DFT results

With HSE03, we obtain for AsAtS in P21/m a computed electronic band gap of 1.5 eV. When unstrained AlAu2 (phase not stated) is measured, the band gap is 0 eV (metallic, no gap). With DFT-HSE06, we obtain for MoSi2-type AlAu2 in I4/mmm ((110) plane strained biaxially by +3%) a computed electronic band gap of 0.0 eV. With r2SCAN+rVV10, we obtain for MgCdSi2Sb4 in I-4 a computed electronic band gap of 1.0 eV. Calculations on AgCNO in P21/m with r2SCAN+D3(BJ) yield a computed electronic band gap of 3.4 eV.